TiNiPd3 in #12 | DFT-r2SCAN | interband imaginary permittivity ε″ at 3 eV: 20 | interband imaginary permittivity ε″ at 5 eV: 6.5
YMgAl in P63/mmc | DFT-r2SCAN | average Bader charge of Y: 1.28 e | average Bader charge of Mg: 1.32 e | average Bader charge of Al: -2.59 e
C10H11ClN2OS in #2 | r2SCAN+rVV10 | V_zz(O): -15.3 ×10²¹ V/m² | O quadrupolar asymmetry parameter η_Q: 0.12 | unsigned quadrupole coupling constant (QCC) of O: 9.45 MHz | highest pure quadrupole resonance frequency of oxygen: 2.83 MHz | V_zz(S): 20.5 ×10²¹ V/m² | S quadrupolar asymmetry parameter η_Q: 0.77
CsCo2PaO6 in Cmcm | r2SCAN+U | average volume per atom: 17.9 Å3/atom
Ti2S3 (titanium(III) sulfide) in #163 | DFT-r2SCAN | ⟨V_Bader⟩(Ti): 9.3 Å^3 | ⟨V_Bader⟩(S): 23.3 Å^3
Na3USn2Se6 in #12 | r2SCAN+rVV10 | d_NN(U–Se): 2.77 Å | d_NN(Sn–Se): 2.95 Å | d_NN(Na–Se): 2.97 Å
Pd4Pt3Ag in C2/m | DFT-r2SCAN | Pd 4d orbital occupancy per atom: 9.3 | DOS-weighted average of E − E_F over occupied Pd 4d states: -2.62 eV | Pt 5d orbital occupancy per atom: 9.0 | DOS-weighted average of E − E_F over occupied Pt 5d states: -2.97 eV | Ag 4d orbital occupancy per atom: 9.8 | DOS-weighted average of E − E_F over occupied Ag 4d states: -4.34 eV
La3AsO6 in #36 | r2SCAN + spin-orbit coupling | magnitude of the valence-band spin splitting: 0.00 meV | spin splitting of the conduction band: 18 meV